DFT results

Task: estimate the optB88-vdW//rev-vdW-DF2 result for the reaction CH3CH* → CH2CH* + H* on Al-terminated θ-CuAl2(001) (remark: not checked against measurements).
Answer: energy change of the surface reaction, each species adsorbed on its own 0.13 eV

Task: estimate the r2SCAN+rVV10//rev-vdW-DF2 result for the reaction TiCpCl3* + Si* → TiCpCl2* + SiCl* on Si-terminated C54-TiSi2(111) (remark: this method puts whole depositions too far uphill; the surface itself rearranges).
Answer: energy change of the surface reaction, each species adsorbed on its own -0.26 eV

Q: What does HSE06-D3(BJ)//r2SCAN+rVV10 give for the etch step CHF3(g) → CF2 (near the surface, with no covalent bond to it) + F (on 1 Sn) + H (on 1 O) (CHF3 breaking its C-F bond) on bare rutile SnO2(110) (1.29 nm² cell) (remark: not checked against measurements; sensitive to the slab's thickness; the product is barely a minimum)?
A: The reaction energy ΔEr (product relative to isolated reactants) is 0.08 eV.

Q: What does optB88-vdW//rev-vdW-DF2 give for the reaction BC* → B* + C* on Ru(0001) (remark: not checked against measurements)?
A: The energy change of the surface reaction, each species adsorbed on its own is -0.15 eV.

Task: estimate the r2SCAN on r2SCAN+rVV10 geometries result for the reaction Si-C + CH3OH → Si-OCH3 + H-C of one molecule with one Si-C bond in hydrogenated amorphous silicon carbonitride (SiCN:H) with 39% H (modelled as Si36N22C28H54) (lowest found in a search over such bonds) (remark: the same calculation in r2SCAN+rVV10 missed its lab check on reaction energies; the glass is a bond-switching model).
Answer: E(product) − E(empty glass) − E(free molecule) -1.93 eV

Task: estimate the optB88-vdW//r2SCAN+rVV10 result for the reaction Mo(C6H6)2 → Mo(C6H6)* + C6H6 on amorphous Al2O3 film surface with an areal OH density of 7.2/nm² (simulation cell cross-section 1.11 nm²) (remark: not checked against measurements; a structure isn't fully relaxed; one patch of a glass that a learned potential made; other bonds change too; the slab has a lower form).
Answer: net reaction energy with reactants and products at infinite separation 0.74 eV

Task: estimate the RPBE//rev-vdW-DF2 result for the reaction cyclo[CH2CH2CH2CH2CH]* → cyclo[CH2CH2CH2CHCH]* + H* on Ni/Si-terminated NiSi(111) (remark: not checked against measurements).
Answer: energy change of the surface reaction, each species adsorbed on its own -0.03 eV

Task: estimate the RPBE//r2SCAN+rVV10 result for the etch step (*Si)Si(OH)3 → *Si(OH) + Si(OH)2(g) (Si(OH)2 leaving) on Si(111), with one H on each top Si atom (1.15 nm² cell) (remark: r2SCAN+rVV10 missed its lab check on desorption).
Answer: reaction energy for infinitely separated products 1.46 eV

Task: estimate the PBE0-D3(BJ) on r2SCAN+rVV10 geometries result for the reaction Si-N + H2S → Si-SH + H-N of one molecule with one Si-N bond in Si44N62H26 supercell representing amorphous SiN:H with 20 at% H (lowest obtained in a survey of bonds of the same type) (remark: the same calculation in r2SCAN+rVV10 missed its lab check on reaction energies; the glass is a bond-switching model; includes a lasting rearrangement of the glass).
Answer: E(product) − E(empty glass) − E(free molecule) -1.36 eV

Task: estimate the RPBE//rev-vdW-DF2 result for the dissociation of adsorbed SiH(CH3)2 into adsorbed Si(CH3)2 and H on Ir(111) (remark: not checked against measurements).
Answer: energy change of the surface reaction, each species adsorbed on its own -1.03 eV

Q: What does optB88-vdW//r2SCAN+rVV10 give for the reaction O-H* + CoCp(CO)2 → O-Co(CO)2* + CpH (CoCp(CO)2 = dicarbonyl(cyclopentadienyl)cobalt) on methylated amorphous SiO2 (a model of SiOCH), with 2.8 Si-CH3 and 1.4 OH per nm² (1.45 nm² cell) (remark: not checked against measurements; one patch of a glass that a learned potential made; the slab may have a lower form)?
A: The reaction energy to the adsorbed products, relative to the separated reactants is 0.44 eV.

Q: What does r2SCAN+rVV10//rev-vdW-DF2 give for the H2O + I → HI + OH reaction with all species adsorbed on Co/Si-terminated CoSi(100) (remark: not checked against measurements; the energy of spin polarization is rev-vdW-DF2's; the slab's lower magnetic state isn't used)?
A: The energy change of the surface reaction, each species adsorbed on its own is 0.70 eV.

Q: What does rev-vdW-DF2 give for the IrH(PF3)2* → IrH(PF3)* + PF3* reaction on silicon-terminated IrSi(011) (axes b < a < c) (remark: this method puts whole depositions too far uphill)?
A: The energy change of the surface reaction, each species adsorbed on its own is 0.04 eV.

Q: What does optB88-vdW//rev-vdW-DF2 give for dissociation of adsorbed WOCl3 into WCl3* and O* on Si-terminated t-WSi2(112) (tetragonal) (remark: this method puts whole depositions too far uphill; the surface itself rearranges)?
A: The energy change of the surface reaction, each species adsorbed on its own is -0.92 eV.

Q: What does optB88-vdW//rev-vdW-DF2 give for N2H4* → 2 NH2* on NH-precovered Rh(111) (7.9 NH/nm²) (cell cross-section 1.01 nm^2) (remark: not checked against measurements; the layer rearranges into a higher form than its reference, and a lower one may exist)?
A: The energy change of the surface reaction, each species adsorbed on its own is -0.23 eV.

Q: What does optB88-vdW//rev-vdW-DF2 give for MoOCl4* → MoOCl3* + Cl* on the Si-terminated (10-11) surface of hexagonal MoSi2 (remark: this method puts whole depositions too far uphill)?
A: The energy change of the surface reaction, each species adsorbed on its own is -0.87 eV.

Q: What does rev-vdW-DF2 give for the dissociation of adsorbed CH3NHCH into adsorbed CH3NHC and H on Co(0001) (remark: not checked against measurements)?
A: The energy change of the surface reaction, each species adsorbed on its own is -0.59 eV.

Task: estimate the RPBE//rev-vdW-DF2 result for the reaction CHC* → C2* + H* on Si-terminated NiSi2(111) (remark: not checked against measurements).
Answer: energy change of the surface reaction, each species adsorbed on its own 0.55 eV

Q: What does RPBE//rev-vdW-DF2 give for the dissociation of adsorbed CH3C(CH3)N into adsorbed CH3C(CH2)N and H on Ni(111) (remark: not checked against measurements)?
A: The energy change of the surface reaction, each species adsorbed on its own is 0.39 eV.

Q: What does optB88-vdW//rev-vdW-DF2 give for the reaction CH3I* → CH3* + I* on Al/Ir-terminated IrAl(110) (remark: not checked against measurements)?
A: The energy change of the surface reaction, each species adsorbed on its own is -1.08 eV.

Task: estimate the RPBE//rev-vdW-DF2 result for the reaction CH3N(CH3)CHC(CH2)O* → CH3N(CH2)CHC(CH2)O* + H* on Cu(111) (remark: not checked against measurements).
Answer: energy change of the surface reaction, each species adsorbed on its own 0.69 eV

Q: What does RPBE//rev-vdW-DF2 give for the reaction AlCl* + H* → Al* + HCl* on Al/Co-terminated CoAl(110) (remark: this method puts whole depositions too far uphill)?
A: The energy change of the surface reaction, each species adsorbed on its own is 2.55 eV.

Q: What does r2SCAN+rVV10 give for the reaction OH* + iPrOH → OiPr* + H2O (iPrOH = isopropanol) on amorphous HfO2 with 6.7 OH per nm² (1.19 nm² cell) (remark: not checked against measurements; one patch of a glass that a learned potential made)?
A: The reaction energy to the adsorbed products, relative to the separated reactants is -1.10 eV, the net reaction energy with reactants and products at infinite separation is -0.10 eV and the desorption energy of the gaseous by-product is 1.00 eV.

Q: What does RPBE//rev-vdW-DF2 give for Mo(NH2)(HF)F3* dissociation to Mo(NH2)F3* + HF* on β-Mo2N(001) (Mo/N termination) (remark: this method puts whole depositions too far uphill)?
A: The energy change of the surface reaction, each species adsorbed on its own is 0.01 eV.